* β-silicon nitride, gold in an interstitial position: G0W0 from r2SCAN + r2SCAN relaxation energies (remark: a lower state may be missing; spin-orbit coupling matters here, and is left out; less sure for a partly filled d or f shell; a charge may not be stable; the host's gap may be too narrow; not converged with the cell's size; not checked against measurements) transition level above valence band (+1/0) 3.49 eV, transition level above valence band (0/-1) 3.66 eV
* HfO2 (hafnium oxide) (Pca21), ruthenium in an interstitial position: G0W0 from r2SCAN + r2SCAN relaxation energies (remark: a lower state may be missing; less sure for a partly filled d or f shell; the host's gap may be too narrow; not converged with the cell's size; not checked against measurements) transition level above valence band (+3/+2) 1.86 eV, transition level above valence band (+2/0) 3.73 eV, transition level above valence band (0/-2) 4.85 eV
* 3C-SiC (F-43m), P on Si's site: r2SCAN with HSE06 band edges + a hydrogenic model with r2SCAN's band mass (remark: this method missed its lab check) transition level above valence band (+1/0) 2.19 eV, transition level below conduction band (+1/0) 0.04 eV; vs measured: SiC (4H, P63mc): defect level below the conduction band 120 meV (for P, donor, cubic Si site); SiC (6H, P63mc): defect level below the conduction band 85 meV, or 0.085 eV (for P, donor, one of two levels)
* Cr_Mo in free-standing monolayer 2H-MoS2: HSE06 (remark: such values missed their lab check) transition level above valence band (+1/0) -0.14 eV, transition level below conduction band (+1/0) 2.36 eV, transition level relative to the vacuum level (+1/0) -6.51 eV, transition level above valence band (0/-1) 1.78 eV, transition level below conduction band (0/-1) 0.45 eV, transition level relative to the vacuum level (0/-1) -4.60 eV
* Cr_W-V_Se defect pair in a free-standing 2H-WSe2 monolayer: r2SCAN+rVV10 (remark: such values missed their lab check) transition level above valence band (-1/-2) 2.31 eV, transition level below conduction band (-1/-2) -0.60 eV, transition level relative to the vacuum level (-1/-2) -3.04 eV